First-principles data

MoW3Te8 (space group Imm2), +1% biaxial strain in the (010) plane
functional: PBE0
computed E_g^dir: 1.903 eV

B5PN2Sb2 (space group I-4m2)
functional: HSE06 hybrid DFT
computed E_g^dir: 0.922 eV

ordered Hg0.75Cd0.25S (space group No. 38)
functional: B1WC
computed E_g^dir: 0.732 eV

NbSe2Cl2, nanosheet
functional: GW (G0W0@r²SCAN)
computed E_g^dir: 3.043 eV

3C-SiC (space group F-43m), +2% biaxial strain in the (111) plane, other dimensions held
functional: GW (G0W0@PBE)
computed E_g^dir: 5.424 eV
observed: unstrained SiC (3C, F-43m): smallest direct gap = 6.0 eV (298 K)

Hg3BeS4 (space group Amm2)
functional: B1WC
computed E_g^dir: 1.157 eV

CuNCO (space group No. 8), under uniaxial strain of +2.4% in the [010] direction
functional: WC
computed E_g^dir: 2.688 eV

Mg3BeS2Se2 (space group No. 160), (10-10) in-plane biaxial strain of -0.75%
functional: M05
computed E_g^dir: 4.878 eV